Simulation summary

HSE06 on r²SCAN geometries run on amorphous InGaZnO4 of low density (5.24 g/cm³), O atom (bonded to 2 Ga and 1 Zn; 3.61 Å from the defect) at an O vacancy (charge 0; the missing O was bonded to 1 In, 1 Ga and 1 Zn; nearest metals Zn at 1.6 Å, Ga at 1.8 Å, In at 2.5 Å, Zn at 2.6 Å and In at 3.1 Å) (remark: such values missed their lab check; a learned potential made the glass) finished: nuclear quadrupole coupling constant C_Q of ¹⁷O = 4.95 MHz